Within r2SCAN meta-GGA, the (10-11) facet of SrZrP2 (R-3m) (top layer half a plane of Sr, then P) is found to have a specific surface energy of 1.02 J/m².